Task: estimate the PBE result for Au3InO2 (R-3m).
Answer: energy of formation -0.2 eV per atom

Task: estimate the r2SCAN result for AlAsGaN (P3m1) (remark: doubtful: it includes the strain energy of another functional's geometry).
Answer: energy of formation -0.4 eV per atom

Task: estimate the rev-vdW-DF2 result for ZrSi3C2Ge2 (P3m1).
Answer: energy of formation 0.1 eV per atom

Task: estimate the PBE result for titanium monosilicide (TiSi) (Cmmm).
Answer: energy of formation -0.5 eV per atom
When TiSi (Pnma) is measured, the formation enthalpy is -164.6 kJ/mol (298 K).